{"compound": "SnVS4", "system": "two-dimensional (2D) nanosheet, on the lattice of VSnSe4", "method": "PBE", "remark": "doubtful", "net moment [μB/atom]": 0.13}
{"compound": "NbTaSc2O8", "space_group": "P2", "method": "LAK", "remark": "doubtful: it includes the strain energy of another functional's geometry", "energy of formation [eV/atom]": -3.47}